Computed values

Formula	Functional	Length of the breaking Hf-O bond in the transition state [angstrom]	Magnitude of the imaginary frequency at the transition state in the rigid-slab approximation [cm-1]	net Bader charge of the adsorbate at the transition state [e]	Zero-point energy correction to the forward activation energy [eV]
elementary step Hf(CH3O)(CH3)* → Hf(CH3)* + CH3O* on HfN(100) with mixed Hf/N termination	rev-vdW-DF2	3.49	86	-0.65	-0.05